At the optB88-vdW//r²SCAN+rVV10 level, the reaction MoO2Cl2 → MoO2Cl* + Cl* at a full inhibitor layer of pyridine (bound by pyridine → C5H4N* + H*; 3.8 per nm²), less one molecule per cell, on clean C54-TiSi2(001) surface (in-plane cell area 1.57 nm²) (remark: not checked against measurements; from a constrained structure, not a true saddle; the slab has a lower form) shows an E_TS − E(separated reactants) of -4.63 eV.